With revTPSS, we obtain for the (110) surface plane of CdHgS2 (Pmn21) (14.6 Å slab) an EA of 4.7 eV.

When bulk SnSe2 (CdI2 type, P-3m1) is measured, the smallest direct gap is 1.97 eV (single crystal, 77 K, allowed direct transitions, optical absorption edge). Calculations on a two-dimensional structure of 4H-tin(IV) selenide (1L nanosheet) with DFT (PBE) yield a calculated minimum vertical band gap of 1.115 eV.

With DFT (PBE), we obtain for a Sr_Sc center in YScInN3 (P3m1) (1 of 4 replaced) a calculated widest gap in the density of states around E_F of 1.150 eV and a calculated HOMO-LUMO gap of 0.000 eV.

Calculations on HfZrPbSiO8 (I-4m2) with DFT (PBE) yield a calculated electronic band gap of 2.3 eV.

With PBE+D2, we obtain for a two-dimensional structure of GeScSbSe4 (R3m) (1L nanosheet) (remark: doubtful: it includes the strain energy of another functional's geometry) a formation energy per atom of -0.4 eV per atom.

Calculations on a neutral V_Ge center (site 1 of 7) in SnGe7 (P3m1) (32-atom simulation cell, Sn-rich chemical potentials) with DFT (PBEsol) yield a formation energy of 2.2 eV.

With PET-OMat-S (machine-learned potential), we obtain for the (110) surface plane of β-lutetium disilicate (10.7 Å slab) a specific surface energy of 1.0 J m-2.

Calculations on a Ga_As center in Cu4SbAs (P4mm) (1 of 4 replaced) with DFT (PBE) yield a substitutional energy of -0.1 eV.

Calculations on a sheet of CrOBr (Pmmn) (2 layers) with rev-vdW-DF2 yield an EA of 4.9 eV.

Calculations on a neutral V_Al center (site 1 of 3) in Al5B2P7 (Cm) (relative to the pure elements, supercell of 28 atoms) with PBEsol+D3(BJ) (remark: doubtful: it includes the strain energy of another functional's geometry) yield a formation energy of 3.4 eV.

Calculations on the (11-20) surface plane of α-germanium monotelluride (R3m) (16.9 Å slab) with DFT (PBE) yield an avg. NN distance r_NN of 2.803 angstrom, a slab thickness between the outermost nuclei of 15.04 angstrom and a shortest interatomic contact of 2.775 angstrom.

With DFT (PBE), we obtain for a thin (10-10)-oriented layer of NiCdSn2 (film thickness ~7 Å, plane indexed on the ordered lattice, Pb replacing the outermost Sn atoms) a work function φ of 3.9 eV.

Calculations on the (11-20) surface plane of ferroelectric LN (7.8 Å slab) with DFT (PBE) yield an avg. NN distance r_NN of 1.879 angstrom, a slab thickness between the outermost nuclei of 8.140 angstrom and a shortest interatomic contact of 1.767 angstrom.

With r2SCAN meta-GGA, we obtain for Ge substituting for Al (site 2 of 4) in InGaAl2N4 (Cm) (1 in 8) a calculated widest gap in the density of states around E_F of 1.714 eV and a calculated HOMO-LUMO gap of 0.000 eV.

In the lab, PbF2 (phase not stated) shows a band gap of 5.8 eV (300 K). With HSE06@PBE, we obtain for cotunnite-type lead difluoride a calculated electronic band gap of 5.5 eV.

With DFT (PBEsol), we obtain for a neutral Na_Mg center in Na2MgZnAs2 (P-4m2) (-2% biaxial strain in the (001) plane, 24-atom supercell) an average outward breathing displacement of the defect's nearest neighbours of 0.028 angstrom and a largest atomic shift in the host crystal of 0.077 angstrom.

Calculations on the (11-20) surface of Ru4Co3 (R-3m) (3.9 Å film) with DFT (PBEsol) yield an avg. NN distance r_NN of 2.392 angstrom, a slab thickness between the outermost nuclei of 2.434 angstrom and a shortest interatomic contact of 2.239 angstrom.

With PBE+D3(BJ), we obtain for Mg3ZnO4 (R-3m) a calculated widest gap in the density of states around E_F of 3.299 eV and a calculated HOMO-LUMO gap of 3.299 eV.

With DFT (PBEsol), we obtain for a thin (101)-oriented layer of Sc2BiO4Br (film thickness ~7 Å, plane indexed on the ordered lattice, S replacing the outermost O atoms) a calculated electronic band gap of 2.9 eV.

With PBE0@PBE, we obtain for a P_Sb center in Al2AsSb (P-4m2) (1 of 8 replaced) a calculated widest gap in the density of states around E_F of 1.920 eV and a calculated HOMO-LUMO gap of 1.920 eV.

Calculations on the (11-20) surface plane of Cd2SeTe (P3m1) (4.5 Å slab) with DFT (PBE) yield a VBM depth below vacuum of 5.7 eV.

Calculations on a (10-10) film of TaN (about 8 Å thick, with W for the outermost Ta) with DFT (PBE) yield a DOS within ~0.2 eV of E_F of 0.751 states/eV per atom.

With DFT (PBEsol), we obtain for the (110) surface of TaNb3 (Fm-3m) (4.6 Å film) a DOS within ~0.2 eV of E_F of 1.343 states/eV per atom.

With PBE+D3(BJ), we obtain for a two-dimensional structure of In6Se5S (Cm) (2 layers thick) an avg. NN distance r_NN of 2.621 angstrom, a thickness between the outermost atoms of 13.72 angstrom and a mean layer spacing of 8.296 angstrom.